Formula  System  Functional  Remark  Defect level (+1/-1) above EV of 4H-SiC [eV]
N on C's site near the interface of SiO2 on the polar faces of 4H-SiC  3.9 Å into the 4H-SiC from interface 1, the Si face, (0001), of 4H-SiC against SiO2, at a site bonded to 4 Si  r²SCAN  one site in one model; one charge is only metastable; the same calculation in HSE06 missed its lab check  2.73